DFT results

orthorhombic Ta₄Ir₅Al (Pmmm, #47) by r²SCAN → average QTAIM atomic volume of Ta 12.6 Å^3, average QTAIM atomic volume of Ir 19.8 Å^3, average QTAIM atomic volume of Al 5.8 Å^3
orthorhombic K₂Pd₃Se₄ (Fddd, #70) by r2SCAN+rVV10 → hull distance 0.0 meV/atom, energy of cohesion 3.67 eV per atom, ρ 5.30 g/cc
Y8CTe3S3 (R-3m) by r2SCAN+rVV10 → Y 4d orbital occupancy per atom 2.2, C 2p orbital occupancy per atom 3.3, mean energy of the filled carbon 2p states measured from the Fermi level -2.56 eV, Te 5s orbital occupancy per atom 1.6, mean energy of the filled tellurium 5s states measured from the Fermi level -12.45 eV, Te 5p orbital occupancy per atom 4.5
orthorhombic IrAsS (Pmn2₁, #31) by HSE → theoretical VBM–CBM gap 1.73 eV
triclinic C₁₀H₉NO₆ (P-1, #2) by r2SCAN+rVV10 → hull distance 348 meV/atom, energy of cohesion 4.97 eV per atom, ρ 1.67 g/cc
cubic LiNbRhIn (F-43m, #216) by HSE → theoretical minimum direct band gap 1.44 eV, theoretical band gap in the presence of spin-orbit coupling 1.09 eV
orthorhombic La₂Zn₅Ga₃ (Ibam, #72) by r²SCAN → reflectance at 450 nm 54 %, reflectance at 550 nm 55 %, reflectance at 633 nm 54 %, reflectance at 650 nm 54 %
trigonal Rb₂MgFeH₆ (P-3m1, #164) by r²SCAN → electron effective mass 1.60 m_0
K2Pb2Te2Se (C2/m) by r2SCAN+rVV10 → hole effective mass at 19 degrees from the direction perpendicular to the bc plane 0.18 m_0, hole effective mass along the b axis 0.88 m_0, effective hole mass along a direction tilted 19° from the c axis 1.9 m_0
monoclinic VW₄Al (C2/m, #12) by r²SCAN → (ρλ)_max (worst transport axis) 19.4 ×10⁻¹⁶ Ω m²
monoclinic LiLa₂NbO₆ (P2₁/c, #14) by GW (G0W0 from r2SCAN) → spectral weight of the quasiparticle peak at the VBM 0.76, quasi-particle pole strength at the conduction band bottom 0.80
trigonal InNpSnCl₆ (P-31c, #163) by r2SCAN+rVV10 → hull distance 115 meV/atom, energy of cohesion 3.76 eV per atom, ρ 3.86 g/cc, formation energy per atom including spin-orbit coupling -1.627 eV per atom